formula; case; functional; remark; ionization potential (IP) at the face nearest the dopants [eV]; ionization energy at the surface far from the dopants [eV]; electron affinity of the surface near the dopants [eV]; depth of the conduction band minimum below the vacuum level of the far face [eV]; theoretical E_g (counting any surface states) [eV]
a free-standing (111) film of 6 cation layers cut from monoclinic (P21/c) ZrO2; bare, doped with 2 Gd for Zr and 1 O vacancy per 49 Å² cell, dopants in the second cation layer; r2SCAN+rVV10; "not checked against measurements; the k-mesh can miss a band edge; 4f levels left out"; 6.38; 7.11; 2.59; 3.32; 3.79